First-principles data

At the r²SCAN level, B2 ScRu shows a ρ_calc of 7.45 g/cm3, an energy relative to the most stable decomposition products of -34 meV/atom, a cohesive energy of the solid of 5.72 eV atom⁻¹ and a density of states at the Fermi energy of 0.76 per eV per atom. Measurements on it find a density of 7.4 g/cm³ (B2).
According to r²SCAN+rVV10, monoclinic aluminum oxyhydroxide (P2₁/m) has a ρ_calc of 3.21 g/cm3, an energy relative to the most stable decomposition products of 32 meV/atom and a cohesive energy of the solid of 5.46 eV atom⁻¹. Experimentally, AlO(OH) (diaspore, Pnma) has a density of 3.41 g/cm³.
At the r²SCAN+rVV10 level, rhombohedral PbSb₂Te₄ (R3̄m) shows a ρ_calc of 6.87 g/cm3, an energy relative to the most stable decomposition products of 7 meV/atom and a cohesive energy of the solid of 2.90 eV atom⁻¹.
According to r²SCAN, NbNiAl (F-43m) has a ρ_calc of 6.25 g/cm3, an energy relative to the most stable decomposition products of 96 meV/atom and a cohesive energy of the solid of 5.30 eV atom⁻¹.
According to r²SCAN, orthorhombic CsRbCa₂HfNb₂O₁₀ (Pmc2₁) has a ρ_calc of 5.49 g/cm3, an energy relative to the most stable decomposition products of 2 meV/atom and a cohesive energy of the solid of 6.20 eV atom⁻¹.
According to PBEsol, tetragonal hafnium antimonide Hf₂Sb (I4/mmm) has a ρ_calc of 12.40 g/cm3, an energy relative to the most stable decomposition products of 18 meV/atom and a density of states at the Fermi energy of 0.64 per eV per atom.
According to rev-vdW-DF2, rhombohedral calcium tin fluoride CaSnF₆ (R3̄) has a ρ_calc of 3.52 g/cm3 and an energy relative to the most stable decomposition products of -88 meV/atom.
According to r²SCAN, hexagonal barium tin oxide BaSn₃O₄ (P6̄2c) has a ρ_calc of 5.93 g/cm3, an energy relative to the most stable decomposition products of 33 meV/atom and a cohesive energy of the solid of 4.75 eV atom⁻¹.
At the r²SCAN level, Nb3AlC2 (P63/mmc) shows a ρ_calc of 6.79 g/cm3, an energy relative to the most stable decomposition products of 0 meV/atom, a cohesive energy of the solid of 6.99 eV atom⁻¹ and a density of states at the Fermi energy of 0.24 per eV per atom.
At the r²SCAN+rVV10 level, NH4Mo3S6·NH3 (Pm) shows a ρ_calc of 3.56 g/cm3, an energy relative to the most stable decomposition products of 31 meV/atom, a cohesive energy of the solid of 4.09 eV atom⁻¹ and a density of states at the Fermi energy of 0.11 per eV per atom.
At the r²SCAN level, monoclinic nickel platinum telluride Ni₂PtTe₂ (P2₁/m) shows a ρ_calc of 10.01 g/cm3, an energy relative to the most stable decomposition products of 107 meV/atom, a cohesive energy of the solid of 4.06 eV atom⁻¹ and a density of states at the Fermi energy of 0.56 per eV per atom.
At the r²SCAN+rVV10 level, GaAl2As3 (P3m1) shows a ρ_calc of 4.26 g/cm3, an energy relative to the most stable decomposition products of 1 meV/atom and a cohesive energy of the solid of 3.83 eV atom⁻¹.
According to r²SCAN+rVV10, monoclinic K₃Mg₂SbO₆ (C2/m) has a ρ_calc of 4.13 g/cm3, an energy relative to the most stable decomposition products of 3 meV/atom and a cohesive energy of the solid of 4.38 eV atom⁻¹.
At the r²SCAN level, monoclinic calcium terbium germanide CaTbGe₃ (P2₁/m) shows a ρ_calc of 6.11 g/cm3, an energy relative to the most stable decomposition products of 50 meV/atom and a density of states at the Fermi energy of 0.33 per eV per atom.
According to r²SCAN+U+rVV10, monoclinic CuGe₂O₅ (P2₁/m) has a ρ_calc of 4.86 g/cm3.
According to r²SCAN, tetragonal Zr₆GeSi (P4̄) has a ρ_calc of 6.42 g/cm3, an energy relative to the most stable decomposition products of 35 meV/atom, a cohesive energy of the solid of 5.91 eV atom⁻¹ and a density of states at the Fermi energy of 1.05 per eV per atom.